| Crystal | Functional | Excess volume [Å] | Specific resistance [fΩ m²] |
|---|---|---|---|
| F-doped Ir Σ3(112) grain boundary (interstitial site 1) | r2SCAN meta-GGA | 0.795 | 0.697 |